Simulation summary

compound, case, theory, remark, NQCC C_Q for ¹⁷O [MHz]
non-crystalline In–Ga–Zn oxide with [In]:[Ga]:[Zn] = 10:1:1, "O atom (bonded to 3 In; 3.77 Å from the defect) at interstitial H (charge -1; as H on metal; nearest metals In at 1.8 Å, Zn at 2.2 Å, In at 2.8 Å, In at 3.2 Å and In at 3.2 Å)", LAK on r2SCAN geometries, such values missed their lab check; a learned potential made the glass; usually not the lowest form at this charge; includes a lasting rearrangement of the glass, 3.90